Simulation summary

Crystal  System  Method  Remark  Result
free-standing Hf0.5Zr0.5O2 slab (parent phase: polar orthorhombic Pca21, orientation: (001), cation layers: 8)  polar axis c, Hf and Zr in alternate planes, with 2 H2O taken up on each face and 1 × (H⁺ taken off on the positive face and H⁺ added on the negative face) per 26 Å² cell  r2SCAN+rVV10  not checked against measurements  layer-averaged cation Bader charge (cation layer 7, numbered from the positive face of the polarisation) 2.67 e; layer-averaged cation Bader charge (cation layer 8, numbered from the positive face of the polarisation) 2.68 e
clean GaN(000-1)-2×2 with Ga adatoms  reaction GaCl3(g) → GaCl2* + Cl* (dissociative adsorption; GaCl2 goes to the N rest atom and Cl to the Ga adatom) at an adatom and the nearest rest atom (bare Ga and bare N), 1.05 nm² cell  transition-state theory on ωB97M-V//r2SCAN+rVV10  r2SCAN+rVV10 missed its lab check on barriers  log10(k/s⁻¹) from the adsorbed state at 700 °C 11.1; log10(k/s⁻¹) from the adsorbed state at 900 °C 11.4; log10(k/s⁻¹) from the adsorbed state at 1100 °C 11.7
the gas-phase ion-pair formation e⁻ + F3NO → NF3⁺ + O⁻ + e⁻  -  B2GP-PLYP-D3(BJ)//ωB97X-D3(BJ)  not checked against measurements  thermochemical threshold at 0 K 13.98 eV
amorphous SiO2 surface at a coverage of 4.1 OH per nm²  C atom (in CH3Ga; bonded to 3 H and Ga) of the adsorbed product of the step O-H* + O-GaMe2* → (O)2GaMe* + CH4 (earlier: GaMe3 binds at O-H and loses Me as CH4), coverage 0.69 per nm²  HSE06 ΔSCF on r2SCAN+rVV10 geometries  its lab check passed, but had no case like this; one small patch, and a learned potential made the glass; the surface is metastable, as it has a lower form; the product may have lower forms  EB(C 1s) (adsorbate-free surface E_vac = 0, calibrated to one experimental line) 290.40 eV
fragmentation CHNH2(a) → NH2(a) + CH(a) on (210)-oriented TiSi with silicon termination (axis convention b < c < a)  -  rev-vdW-DF2  this method missed its lab check  Ea from the adsorbed reactant 1.10 eV
Ni(CH2CHCH) on Si-terminated NiSi2(111)  -  r2SCAN+rVV10//rev-vdW-DF2  the same calculation in rev-vdW-DF2 missed its lab check  energy of formation from Ni(s), CH4(g) and H2(g) 3.08 eV
the reaction CH3CHOH* → CH3CHO* + H* on Ru(0001)  -  rev-vdW-DF2  -  O-H separation at the saddle point for the dissociating bond 1.38 Å; TS imaginary mode frequency with a frozen slab (absolute value) 1337 cm⁻¹; Bader charge on the adsorbate in the transition state (net) -0.42 e; ΔZPE‡ (forward) -0.24 eV
TiO2 in the rutile structure  (100) film strained 50% of the way to the lattice of WO2, space group Pnnm, the ideal rutile cell's axes  DFT-LDA  the same calculation in PBEsol on the r2SCAN+rVV10 structure missed its lab check  electronic dielectric constant along a 7.08; b-axis optical permittivity 7.36; high-frequency relative permittivity parallel to the c axis 8.87
gas-phase reaction MoOCl4 + Si(NH2)(OSiH3)3 → Mo(NHSi(OSiH3)3)(OH)Cl4  second reactant: a molecular model of an amino group on oxide; surface modeled: silicon oxynitride  transition-state theory with Eckart tunneling on r2SCAN-D4//ωB97X-D3(BJ) (ωB97X-V for some structures)  not checked against measurements  log₁₀[k∞(100 °C)/(cm³ molec⁻¹ s⁻¹)] -32.6; log₁₀[k∞(200 °C)/(cm³ molec⁻¹ s⁻¹)] -29.4; log₁₀[k∞(300 °C)/(cm³ molec⁻¹ s⁻¹)] -27.2; log₁₀[k∞(400 °C)/(cm³ molec⁻¹ s⁻¹)] -25.7
a-Al2O3 with a surface OH coverage of 7.2 per nm²  reaction MoCl5 → MoCl4* + Cl* at a full inhibitor layer of hexafluoroacetylacetone (enol) (bound by Hhfac + OH* → C5HO2F6* + H2O; 2.7 per nm²), less one molecule per cell,, 1.11 nm² cell  r2SCAN+rVV10  not checked against measurements; one patch of a glass that a learned potential made; the slab has a lower form  energy of the transition state with respect to the separated reactants -0.46 eV; ΔE‡ (from the adsorbed state) 0.55 eV; ΔETS, inhibited minus uninhibited surface, each at its best site 1.30 eV
a-InGaZnO (In:Ga:Zn = 2:1:1)  O atom (bonded to 2 In and 2 Zn at 1.94 to 2.25 Å), defect-free, quenched sample 2  HSE06 on r2SCAN geometries  such values missed their lab check; a learned potential made the glass  ¹⁷O NMR quadrupolar coupling parameter C_Q -1.04 MHz
Σ51 (117)[1-10] symmetric tilt grain boundary in CsCl-type RuAl  -  r2SCAN meta-GGA  not checked against measurements  separation energy 3.79 J m-2